Computed values

Calculations on ErRh3Si2 (P6/mmm) with r²SCAN yield a plasma frequency of 4.98 eV, a Fermi velocity v_F (rms) of 7.87 ×10⁵ m/s, a figure of merit ρ_0λ of 17.0 ×10⁻¹⁶ Ω m², an ω_p,min of 2.82 eV, a largest intraband plasma frequency of 7.64 eV and a best-axis ρλ of 7.95 ×10⁻¹⁶ Ω m². With r²SCAN, we obtain for Ce3Al (Pm-3m) a plasma frequency of 2.81 eV, a Fermi velocity v_F (rms) of 2.23 ×10⁵ m/s, a figure of merit ρ_0λ of 18.3 ×10⁻¹⁶ Ω m² and a spin polarization P of the electric current of -57 %. Calculations on CrNbS4 (P2/m) with r2SCAN+rVV10 yield a plasma frequency of 0.98 eV, a Fermi velocity v_F (rms) of 2.56 ×10⁵ m/s, a figure of merit ρ_0λ of 142 ×10⁻¹⁶ Ω m², an ω_p,min of 0.44 eV, a largest intraband plasma frequency of 1.46 eV and a best-axis ρλ of 72.9 ×10⁻¹⁶ Ω m². With r²SCAN, we obtain for Ni2PSn (Pnma) a plasma frequency of 4.45 eV, a Fermi velocity v_F (rms) of 6.07 ×10⁵ m/s, a figure of merit ρ_0λ of 15.6 ×10⁻¹⁶ Ω m², an ω_p,min of 3.20 eV, a largest intraband plasma frequency of 5.86 eV and a best-axis ρλ of 9.76 ×10⁻¹⁶ Ω m². Calculations on Fe2NiIr (I4/mmm) with r²SCAN yield a plasma frequency of 4.27 eV, a Fermi velocity v_F (rms) of 3.79 ×10⁵ m/s, a figure of merit ρ_0λ of 10.7 ×10⁻¹⁶ Ω m², an ω_p,min of 3.42 eV, a largest intraband plasma frequency of 5.58 eV and a best-axis ρλ of 6.30 ×10⁻¹⁶ Ω m². Calculations on TiTe (I41md) with r²SCAN yield a plasma frequency of 0.81 eV, a Fermi velocity v_F (rms) of 2.22 ×10⁵ m/s, a figure of merit ρ_0λ of 183 ×10⁻¹⁶ Ω m², an ω_p,min of 0.58 eV, a largest intraband plasma frequency of 0.91 eV and a best-axis ρλ of 151 ×10⁻¹⁶ Ω m². With r²SCAN, we obtain for BaY2Zn3 (P4/mmm) a plasma frequency of 3.70 eV, a Fermi velocity v_F (rms) of 4.28 ×10⁵ m/s, a figure of merit ρ_0λ of 16.4 ×10⁻¹⁶ Ω m², an ω_p,min of 2.82 eV, a largest intraband plasma frequency of 4.07 eV and a best-axis ρλ of 13.6 ×10⁻¹⁶ Ω m². Calculations on TaW (P-1) with r²SCAN yield a plasma frequency of 5.57 eV, a Fermi velocity v_F (rms) of 5.08 ×10⁵ m/s, a figure of merit ρ_0λ of 9.09 ×10⁻¹⁶ Ω m², an ω_p,min of 5.21 eV, a largest intraband plasma frequency of 6.03 eV and a best-axis ρλ of 7.99 ×10⁻¹⁶ Ω m². Calculations on AuBaZn3 (I4mm) with r²SCAN yield a plasma frequency of 4.50 eV, a Fermi velocity v_F (rms) of 5.89 ×10⁵ m/s, a figure of merit ρ_0λ of 15.8 ×10⁻¹⁶ Ω m², an ω_p,min of 3.73 eV, a largest intraband plasma frequency of 4.84 eV and a best-axis ρλ of 13.4 ×10⁻¹⁶ Ω m². With r²SCAN, we obtain for AlIr2LaTa (I-4m2) a plasma frequency of 3.45 eV, a Fermi velocity v_F (rms) of 2.68 ×10⁵ m/s, a figure of merit ρ_0λ of 12.1 ×10⁻¹⁶ Ω m², an ω_p,min of 2.59 eV, a largest intraband plasma frequency of 3.81 eV and a best-axis ρλ of 10.2 ×10⁻¹⁶ Ω m². Calculations on Al4SnY (F-43m) with r²SCAN yield a plasma frequency of 5.83 eV, a Fermi velocity v_F (rms) of 6.93 ×10⁵ m/s and a figure of merit ρ_0λ of 10.8 ×10⁻¹⁶ Ω m². With r²SCAN, we obtain for SrRh4Sn2 (P42/mnm) a plasma frequency of 3.24 eV, a Fermi velocity v_F (rms) of 4.27 ×10⁵ m/s, a figure of merit ρ_0λ of 21.2 ×10⁻¹⁶ Ω m², an ω_p,min of 2.92 eV, a largest intraband plasma frequency of 3.81 eV and a best-axis ρλ of 16.0 ×10⁻¹⁶ Ω m². Calculations on InNi5Se8 (F-43m) with r²SCAN yield a plasma frequency of 2.33 eV, a Fermi velocity v_F (rms) of 3.26 ×10⁵ m/s, a figure of merit ρ_0λ of 32.3 ×10⁻¹⁶ Ω m² and a spin polarization P of the electric current of 100 %. Calculations on AuGaHf6 (Pm-3) with r²SCAN yield a plasma frequency of 3.07 eV, a Fermi velocity v_F (rms) of 2.97 ×10⁵ m/s, a figure of merit ρ_0λ of 17.4 ×10⁻¹⁶ Ω m² and a spin polarization P of the electric current of 1 %. Calculations on CaGe2Mg3 (C2/m) with r²SCAN yield a plasma frequency of 1.96 eV, a Fermi velocity v_F (rms) of 3.25 ×10⁵ m/s, a figure of merit ρ_0λ of 46.7 ×10⁻¹⁶ Ω m², an ω_p,min of 1.57 eV, a largest intraband plasma frequency of 2.49 eV and a best-axis ρλ of 32.1 ×10⁻¹⁶ Ω m². Calculations on BLaPt2 (P6222) with r²SCAN yield a plasma frequency of 2.70 eV, a Fermi velocity v_F (rms) of 4.32 ×10⁵ m/s, a figure of merit ρ_0λ of 29.8 ×10⁻¹⁶ Ω m², an ω_p,min of 2.44 eV, a largest intraband plasma frequency of 3.16 eV and a best-axis ρλ of 22.1 ×10⁻¹⁶ Ω m².